DFT results

At the r²SCAN level, strontium bismuth indium oxide (SrBi2InO6) (space group #146) shows a K of 109 GPa.
At the r²SCAN level, palladium oxide (Pd2O3) (space group #65) shows a K of 194 GPa.
At the r²SCAN level, Zr12Co6Sn (space group Im-3) shows a K of 106 GPa.
According to r²SCAN, the Mg-Zr-Ir compound Mg2ZrIr (space group #216) has a K of 116 GPa.